Calculated properties

| compound | case | functional | remark | result |
|---|---|---|---|---|
| amorphous Al2O3 with 7.2 OH per nm² | reaction OH* + Hacac → acac* + H2O (Hacac = acetylacetone (enol)), 1.11 nm² cell | optB88-vdW//r²SCAN+rVV10 | not checked against measurements; one patch of a glass that a learned potential made; other bonds change too; the slab has a lower form | reaction energy from the separated reactants to the adsorbed products -1.14 eV; E(separated products) − E(separated reactants) -0.30 eV; reaction energy for desorption of the gaseous product 0.84 eV |
| the reaction Rh(CH2CHCH2)2* → Rh(CH2CHCH2)* + CH2CHCH2* on Al/Rh-terminated RhAl(110) | - | RPBE//rev-vdW-DF2 | this method puts whole depositions too far uphill | reaction energy for separately adsorbed reactants and products -0.31 eV |
| bare TiN(100) | reaction Ru(chd)(CO)3 → Ru(chd)(CO)2* + CO* (Ru(chd)(CO)3 = tricarbonyl(1,3-cyclohexadiene)ruthenium) at a full inhibitor layer of bis(dimethylamino)dimethylsilane (bound by SiMe2(NMe2)2 → SiC4H12N* + C2H6N*; 1.1 per nm²), less one molecule per cell,, 1.78 nm² cell | optB88-vdW//r²SCAN+rVV10 | not checked against measurements | reaction energy from the separated reactants to the adsorbed products -0.46 eV |
| the reaction Rh(cyclo[CH2CH2CHCHCH2CHCHCH])(Cp)* → Rh(Cp)* + cyclo[CH2CH2CHCHCH2CHCHCH]* on Rh(211) | - | RPBE//rev-vdW-DF2 | this method puts whole depositions too far uphill | reaction energy for separately adsorbed reactants and products -0.96 eV |